Computed values

When the etch step (*Si)2(*SiCl)SiCl + H2O(g) → (*Si)2(*SiCl)Si(OH) + HCl(g) (H2O replacing Cl) on chlorine-passivated Si(100)-2×1 surface with one chlorine atom on each dimer atom (1.18 nm² surface cell) is calculated with r2SCAN+rVV10 (remark: so low a frequency is only rough), the TS imaginary frequency (lower bound) is 104 1/cm.

We ran HSE06 on r2SCAN geometries on a Ga atom (bonded to 4 O; 3.52 Å from the defect) at an O vacancy (charge +2; the missing O was bonded to 1 In, 1 Ga and 2 Zn; nearest metals Zn at 2.2 Å, In at 2.5 Å, Ga at 2.7 Å, Zn at 3.0 Å and In at 3.5 Å) in amorphous InGaZnO4 (cooled at 3 K/ps) (remark: such values missed their lab check; a learned potential made the glass; includes a lasting rearrangement of the glass) and found that its ⁷¹Ga quadrupole coupling C_Q (eQV_zz/h) is 22.0 MHz.

We ran r2SCAN+rVV10 on the reaction butanal → butanal* (bound by its C and its O) on Cu2O(100) model of the Cu native oxide, with 5.6 bridging OH sites per nm² (1.43 nm² supercell) and found that its d_TS(C–O) of the bond formed in the reaction is 1.82 angstrom, its d_TS(O–Cu) of the bond formed in the reaction is 2.09 angstrom, its lower limit of the transition-state imaginary frequency is 172 1/cm and its ZPE contribution to the energy of the transition state measured from the separated reactants is 0.03 eV.

We ran optB88-vdW//r2SCAN+rVV10 on HfCl4 adsorbed on a full inhibitor layer of pyrrole (bound by pyrrole → C4H4N* + ½ H2; 4.7 per nm²) on bare tungsten(110) (1.48 nm² supercell) (remark: not checked against measurements) and found that its E_ads of the molecule (negative = bound) is -0.76 eV.

We ran hybrid DFT (HSE06) on the N(i) defect in gallium(III) nitride (charge +2, spin 1/2, about C1 symmetry, nucleus: Ga with 4 N at 1.89 to 2.05 Å, 2.77 Å from the atom with the most spin) (remark: the isotropic part lacks core polarization) and found that its ⁶⁹Ga A-tensor eigenvalue of least magnitude is 45.3 MHz, its ⁶⁹Ga principal hyperfine coupling constant (second largest in magnitude) is 45.6 MHz and its ⁶⁹Ga A-tensor eigenvalue of largest magnitude is 109 MHz.

When an In atom (bonded to 5 O; 3.90 Å from the defect) at interstitial H (charge -1; as H on metal; nearest metals In at 1.9 Å, In at 2.0 Å, In at 2.9 Å, In at 3.1 Å and In at 3.1 Å) in amorphous In2O3 is calculated with HSE06 on r2SCAN geometries (remark: such values missed their lab check, which had only other elements; a learned potential made the glass; usually not the lowest form at this charge; the sign means little, as η is near 1), the nuclear quadrupole interaction constant C_Q(¹¹⁵In) is -129 MHz.

When InF3 + SiCl2 → In(SiCl2F)F2 (insertion, gas phase) is calculated with r2SCAN-D4//ωB97X-D3(BJ), the reaction enthalpy ΔH_r (298 K) is -294.5 kJ/mol.

We ran DFT (r2SCAN) on Te-doped GaAs (F-43m, 8.1×10²⁰ cm⁻³, 3.7% of As sites substituted) (neutral dopants arranged periodically, fixed undoped r2SCAN cell, without spin-orbit interaction) (remark: not checked against measurements) and found that its position of the L conduction-band minimum relative to E_c before doping is 0.410 eV and its doping-induced change in the conduction valley offset E_L − E_c is -0.025 eV.

When the gas-phase reaction Si(NiPr2)(OMe)3 → SiH(OMe)3 + iPrN=CMe2 is calculated with ωB97M-V//PBE0-D3(BJ) (remark: not checked against measurements), the Δ‡H at 298 K (one step) is 285.6 kJ/mol, the Δ‡G (one step, 298 K, 1 bar) is 292 kJ/mol, the Δ‡G (one step, 500 K, 1 bar) is 295 kJ/mol and the Δ‡G (one step, 700 K, 1 bar) is 296 kJ/mol.

When the gas-phase dissociative ionization e⁻ + GaCpMe2 → GaCpMe + CH3⁺ + 2 e⁻ is calculated with PBE0-D3(BJ)//ωB97X-D3(BJ) (remark: not checked against measurements), the thermochemical onset at 0 K is 13.03 eV.

When aqueous Ge(GeH3)3-GeH3 (before any attack on the bond shown by the dash) is calculated with B3LYP-D4/C-PCM, the Ge–Ge distance to the leaving group is 2.438 angstrom.

When an O atom (bonded to 1 In and 2 Ga; 3.44 Å from the defect) at interstitial H (charge +1; as a hydroxyl; nearest metals Ga at 2.5 Å, Zn at 2.7 Å, In at 2.8 Å, Ga at 3.4 Å and Ga at 3.4 Å) in amorphous In-Ga-Zn-O (In:Ga:Zn = 1:3:2) is calculated with LAK on r2SCAN geometries (remark: such values missed their lab check; a learned potential made the glass), the ¹⁷O C_Q is 2.46 MHz.